First-principles data

Task: estimate the ωB97X-D3(BJ) result for the metathesis reaction ZrHCl3 + SiH4 → ZrH2Cl2 + SiH3Cl in the gas phase.
Answer: ΔS‡ (298 K, 1 bar, singlet path, vs. separated reactants) -150.9 J/(mol K) and ZPVE term in the enthalpy barrier for the singlet channel with respect to infinitely separated reactants 10.7 kJ mol⁻¹

Task: estimate the ωB97X-D3(BJ) result for the gas-phase ligand exchange GeH3CH2CH3 + Zn(C2H5)2 → GeH2(CH2CH3)2 + ZnH(C2H5).
Answer: ΔS‡ (298 K, 1 bar, singlet path, vs. separated reactants) -191.8 J/(mol K) and ZPVE term in the enthalpy barrier for the singlet channel with respect to infinitely separated reactants 1.9 kJ mol⁻¹

Q: What does ωB97X-D3(BJ) give for the metathesis reaction SnH2(CH3)2 + AlH3 → SnH3(CH3) + AlH2(CH3) in the gas phase?
A: The ΔS‡ (298 K, 1 bar, singlet path, vs. separated reactants) is -152.6 J/(mol K) and the ZPVE term in the enthalpy barrier for the singlet channel with respect to infinitely separated reactants is 11.2 kJ mol⁻¹.

Task: estimate the ωB97X-D3(BJ) result for the Ta(CH3)3Cl + GeH3Cl abstraction channel of the gas-phase Ta(CH3)3Cl2 + GeH3 reaction (remark: a structure keeps a stray imaginary mode).
Answer: activation entropy at 298 K and 1 bar relative to the separated reactants on the doublet surface -159.1 J/(mol K) and ZPE(TS) − ΣZPE(isolated reactants) for the doublet path 8.6 kJ mol⁻¹

Q: What does ωB97X-D3(BJ) give for the gas-phase protolysis SiCl(CH3)3 + CH3C(O)OH → Si(CH3)3(OC(CH3)(O)) + HCl?
A: The ΔS‡ (298 K, 1 bar, singlet path, vs. separated reactants) is -179.2 J/(mol K) and the ZPVE term in the enthalpy barrier for the singlet channel with respect to infinitely separated reactants is 3.5 kJ mol⁻¹.

Task: estimate the ωB97X-D3(BJ) result for the protolytic elimination of H2 from GeH2F2 + HF to form GeHF3 in the gas phase.
Answer: ΔS‡ (298 K, 1 bar, singlet path, vs. separated reactants) -128.4 J/(mol K) and ZPVE term in the enthalpy barrier for the singlet channel with respect to infinitely separated reactants -1.6 kJ mol⁻¹

Q: What does ωB97X-D3(BJ) give for the gas-phase silylation W((CH3)3CN)2(N(CH3)2)2 + Si2H6 → W((CH3)3CN)2(N(CH3)2)(SiH3) + SiH3N(CH3)2?
A: The ΔS‡ (298 K, 1 bar, singlet path, vs. separated reactants) is -227.7 J/(mol K) and the ZPVE term in the enthalpy barrier for the singlet channel with respect to infinitely separated reactants is 14.9 kJ mol⁻¹.

Q: What does ωB97X-D3(BJ) give for the oxidative addition reaction Pt(CH3)2(CO) + N2H4 → Pt(CH3)2(NH2)2(CO) in the gas phase (remark: spin-contaminated)?
A: The ΔS‡ (298 K, 1 bar, singlet path, vs. separated reactants) is -172.0 J/(mol K) and the ZPVE term in the enthalpy barrier for the singlet channel with respect to infinitely separated reactants is -3.2 kJ mol⁻¹.